Calculated properties

Crystal, Symmetry, System, Theory, Remark, Result
YFeGe2, "R-3m, No. 166", -, r2SCAN, not the ground state, lattice constant a 4.037 Å; lattice constant c 15.57 Å
Mo2SSeTe2, "P1, No. 1", "phosphorus on the selenium site (P_Se), 1-in-6 replacement", r²SCAN+rVV10, -, lattice constant a 3.398 Å; lattice constant b 5.856 Å; lattice constant c 7.105 Å; mean distance from the doped site to its 3 nearest neighbours 2.418 Å; change in volume per atom -1.417 %